First-principles data

formula & space group & case & theory & result \\
\hline
trigonal Li$_2$InGa$_2$Ge$_2$As & P3m1 & - & r2SCAN+rVV10 & V/N 20.0 Å^3/atom \\
cubic Au$_3$Sn & Pm-3m & - & r2SCAN+rVV10 & V/N 18.7 Å^3/atom \\
Cs4PrDy2BiSeS7 & Cm & (11-1) surface & DFT-r2SCAN & surface energy 0.31 J m⁻² \\
IrPTe & P213 & (100) surface & DFT-r2SCAN & surface energy 1.19 J m⁻² \\